Formula, Case, Theory, Remark, Result
O interstitial in an electrode/dielectric/electrode stack of (001)-oriented monoclinic HfO₂ between TiN(111), "sheet concentration of 6.3×10¹³ cm⁻² in monoclinic-phase HfO₂, located 7.2 Å from the electrode's outer atomic plane at interface 1", LAK, one site in one model; the defect moves or rebonds away from this site; includes a wider rearrangement of the stack; only one void was searched; not checked against measurements, "ΔEf at the gate-electrode Fermi level, O₂ molecules as reference -4.80 eV"
an O vacancy in a stack of amorphous HfO2 between W(110) electrodes, "4.1 Å from the electrode's outer plane at interface 1, in the amorphous HfO2, at a site bonded to 4 Hf, 8.8×10¹³ per cm²", LAK, one site in one model; includes a wider rearrangement of the stack; not checked against measurements, "ΔEf at the gate-electrode Fermi level, O₂ molecules as reference 5.21 eV; O scavenging energy, site to electrode interstitial (negative if favorable) 5.87 eV; ΔE_seg of O from this site to the nearer interface (negative = favourable) 0.91 eV"
F_i in a supercell of m-ZrO₂(010) between TiN(001) electrode slabs with an added 5.5 O per nm², "sheet concentration of 9.2×10¹³ cm⁻² in monoclinic-phase ZrO₂, located 10.8 Å from the electrode's outer atomic plane at interface 1", LAK, one site in one model; only one void was searched; not checked against measurements, "ΔEf at the gate-electrode Fermi level, F₂ molecules as reference -2.43 eV"
interstitial B in a stack of orthorhombic Hf0.5Zr0.5O2 between TiN(111) electrodes with 5.6 more O per nm², "at interface 1, 1.6 Å away from the last atomic plane of the electrode, 6.3×10¹³ cm⁻²", r²SCAN, one site in one model; the defect moves or rebonds away from this site; not checked against measurements, formation energy at the electrode's Fermi level (against α-rhombohedral B) 1.11 eV
La on Ti's site in a stack of monoclinic HfO2(001) between Ti3AlC(001) electrodes, "in the electrode's outer plane at interface 1, at a site bonded to 4 Al + 1 C + 1 O, 7.5×10¹³ per cm²", r²SCAN, one site in one model; far spins add noise; not checked against measurements, "ΔEf at the electrode Fermi energy (reference states: dhcp-La, hcp-Ti) 0.75 eV"
an O vacancy in a stack of amorphous Al2O3 between Mo(110) electrodes with 6.2 more O per nm², "6.0 Å from the electrode's outer plane at interface 1, in the amorphous Al2O3, at a site bonded to 3 Al, 8.9×10¹³ per cm²", r²SCAN, one site in one model; includes a wider rearrangement of the stack; a lone defect's would differ; not checked against measurements, "ΔEf at the gate-electrode Fermi level, O₂ molecules as reference 5.54 eV; O scavenging energy, site to electrode interstitial (negative if favorable) 4.41 eV; ΔE_seg of O from this site to the nearer interface (negative = favourable) 0.77 eV"
interstitial O in a stack of monoclinic HfO2(010) between Mo(110) electrodes with 5.6 more O per nm², "at interface 2, 1.5 Å away from the last atomic plane of the electrode, 9.4×10¹³ cm⁻²", LAK, one site in one model; not checked against measurements, "ΔEf at the gate-electrode Fermi level, O₂ molecules as reference -3.80 eV"
O vacancy in a stack of amorphous HfO₂ sandwiched between TaN(001) electrodes, "at interface 2, 1.9 Å away from the last atomic plane of the electrode, bonded to 2×Hf and 1×Ta, 8.0×10¹³ cm⁻²", LAK, one site in one model; the defect moves or rebonds away from this site; includes a wider rearrangement of the stack; not checked against measurements, "ΔEf at the gate-electrode Fermi level, O₂ molecules as reference 5.23 eV; O scavenging energy, site to electrode interstitial (negative if favorable) 4.12 eV; gettering energy of this site's O at pre-existing N vacancies in the electrode (negative = favorable) 3.83 eV; ΔE_seg of O from this site to the nearer interface (negative = favourable) 1.52 eV"
TiN(001)/a-Al₂O₃/TiN(001) stack with an interstitial O, "site 7.4 Å from the electrode's outer plane (interface 1, in a-Al₂O₃), 8.6×10¹³ /cm²", HSE, one site in one model; includes another atom's leaving its site; includes a wider rearrangement of the stack; a lone defect's would differ; only one void was searched; not checked against measurements, "ΔEf at the gate-electrode Fermi level, O₂ molecules as reference -5.29 eV"
nitrogen substituted for oxygen in a stack of orthorhombic Hf₀.₅Zr₀.₅O₂ sandwiched between tungsten (001) electrodes, "sheet concentration of 7.5×10¹³ cm⁻² in orthorhombic-phase Hf₀.₅Zr₀.₅O₂, 9.0 Å from the electrode's outer atomic plane at interface 2, site with bonds to 1 Hf and 2 Zr", r²SCAN, one site in one model; includes a wider rearrangement of the stack; not checked against measurements, "formation energy at the metal gate Fermi level, chemical potentials from N₂ and O₂ molecules 3.48 eV"
V_O defect in the TaC(001)–m-HfO₂(001)–TaC(001) sandwich, "in monoclinic HfO₂, 6.3 Å from the outermost electrode layer at interface 2, site with 3 Hf nearest neighbours, areal density 7.5×10¹³ cm⁻²", LAK, one site in one model; not checked against measurements, "ΔEf at the gate-electrode Fermi level, O₂ molecules as reference 6.40 eV; O scavenging energy, site to electrode interstitial (negative if favorable) 8.08 eV; gettering energy of this site's O at pre-existing C vacancies in the electrode (negative = favorable) 3.74 eV; ΔE_seg of O from this site to the nearer interface (negative = favourable) 1.42 eV"
oxygen interstitial in an ruthenium(0001)/amorphous HfO₂/ruthenium(0001) stack, "at interface 2, 1.5 Å away from the last atomic plane of the electrode, 10.5×10¹³ cm⁻²", r²SCAN, one site in one model; not checked against measurements, "ΔEf at the gate-electrode Fermi level, O₂ molecules as reference -3.27 eV"